Simulation summary

subsurface fluorine occupying an interstitial position in W(110), the most weakly bound atom of an adsorbed layer of 5.3 F atoms/nm² (3 per cell), with the others left on the surface, most stable site up to 2.15 Å deep | RPBE on rescaled rev-vdW-DF2 geometries (remark: the same calculation in rev-vdW-DF2 missed its lab check on pure metals) | energy relative to F on the surface 5.30 eV
α-cristobalite SiO₂(101) with 4.9 single Si-OH groups per nm², etch step (*NH)2(*O)SiF + HF(g) + HF(g) → (*NH)(*O)SiF2···*NH2 + HF(g) (HF adding across the Si-N back bond, with a second HF as the proton's relay; NH in place of two of the site's O neighbours), 1.63 nm² cell | ωB97M-V//r2SCAN+rVV10 with a CCSD(T) cluster correction (remark: not checked against measurements) | co-adsorption energy of both molecules before reaction (negative if bound) -0.80 eV | reaction energy (from the separated reactants to the separated products) -0.23 eV | reaction energy (from the separated reactants to the adsorbed products, before desorption) -0.82 eV
clean AlN(10-10) surface with an adsorbed Ti_4 cluster, lowest form found, unreacted with the surface | rev-vdW-DF2 (remark: the same calculation in r2SCAN+rVV10 missed its lab check; the flat form isn't level) | binding energy per atom against isolated adatoms (positive if bound) 0.51 eV | energy to detach one atom as an isolated adatom 0.74 eV | energy per atom relative to the bulk metal 0.83 eV | binding energy per atom against free atoms (positive if bound) 4.55 eV
amorphous In-Ga oxide (In:Ga = 1:1), O atom (bonded to 1 In and 2 Ga; 2.75 Å from the defect) at interstitial H (charge -1; as H on metal; nearest metals Ga at 1.7 Å, Ga at 2.2 Å, In at 2.3 Å, In at 2.9 Å and Ga at 3.1 Å) | r2SCAN meta-GGA (remark: such values missed their lab check; a learned potential made the glass; usually not the lowest form at this charge; includes a lasting rearrangement of the glass) | quadrupole coupling C_Q of ¹⁷O 5.46 MHz | field-gradient asymmetry η 0.36
the gas-phase dissociative ionization e⁻ + Sb2 → Sb⁺ + Sb + 2 e⁻, parent molecule: diantimony | PBE0-D3(BJ)//ωB97X-D3(BJ) (remark: not checked against measurements; an atom's spin-orbit lowering may be too small) | thermochemical threshold energy at 0 K 11.49 eV
pair of neutral Fe and Tl atoms in vacuum, lowest electronic state found, classical scattering by the repulsive part of the potential, Tl striking Fe at rest, by laboratory energy | scalar-relativistic r2SCAN (remark: not checked against measurements) | nuclear stopping cross section (at 466 eV) 745 eV Å² | nuclear stopping cross section (at 1398 eV) 1390 eV Å² | nuclear stopping cross section (at 4660 eV) 2580 eV Å² | nuclear stopping cross section (at 13979 eV) 4290 eV Å²
Al(CH₃CH(CH₂)CH₃)Br(ads) → Al(CH₃CH(CH₂)CH₃)(ads) + Br(ads) on γ-TiAl(110) (Al termination) | optB88-vdW//rev-vdW-DF2 (remark: the same calculation in rev-vdW-DF2 missed its lab check) | activation barrier from the adsorbed reactant 0.09 eV
(La, W):HfO₂, antipolar orthorhombic Pbca, La/(all cations) = 6.25%, W/(all cations) = 3.12%, stress-free, one quasi-random Hf29La2WO64 cell | DFT-LDA (remark: not checked against measurements) | energy relative to the polar Pca21 phase -19.4 meV per formula unit
beta-Si₃N₄, vanadium atom occupying a Si lattice site, charge -1, 2 unpaired electrons, no free-carrier scattering, 1e20 defects/cm³, averaged over directions | r2SCAN + T-matrix and Boltzmann transport (remark: this method missed its lab check on dopants that give free carriers; the defect's scattering is probably a little low; leaves out scattering by the defect's spin or reorientation; this method makes the pure crystal's conductivity far too high) | lattice thermal conductivity at 300 K (with only the defect's force-constant change) 99.4 W/(m K)
heavily doped GaAs (F-43m) with 3.7% substitution of Ga by Sn ([Sn] = 8.1×10²⁰ cm⁻³), periodic array of neutral dopants, at the undoped r2SCAN lattice, no spin-orbit coupling | HSE06 on r2SCAN geometries (remark: not checked against measurements) | shift of the valence band edge on doping (aligned at the host's cores) -0.052 eV | spectral weight kept by the valence band edge 99 % | share of the valence band edge on Sn 1.1 % | shift of the conduction band edge on doping (aligned at the host's cores) -0.139 eV | spectral weight kept by the conduction band edge 91 % | share of the conduction band edge on Sn 6.5 %
reaction Ir(MeCp)(cod)* + H* → Ir(cod)* + MeCpH* on Ir(211), MeCpH: 1-methylcyclopentadiene, cod: 1,5-cyclooctadiene | r2SCAN+rVV10//rev-vdW-DF2 (remark: this method puts whole depositions too far uphill) | reaction energy (each species adsorbed separately) -1.30 eV
amorphous oxide with a metal composition of In:Ga:Zn = 5:1:3, O atom (of a hydroxyl; neighbours In at 2.18 Å (which has 6 O), In at 2.19 Å (6 O), In at 2.27 Å (5 O); H at 0.984 Å; 0.98 Å from the defect) at interstitial H (charge +1; as a hydroxyl; nearest metals In at 2.3 Å, In at 2.5 Å, In at 2.6 Å, Ga at 2.6 Å and In at 3.2 Å), 1 eV broadening, energy scale calibrated to ZnO's measured peak | r2SCAN with half a core hole (remark: not checked against measurements; a learned potential made the glass) | peak cross-section of the O K-edge absorption (1st of 2 peaks) 1.04 Mb | peak cross-section of the O K-edge absorption (2nd of 2 peaks) 1.15 Mb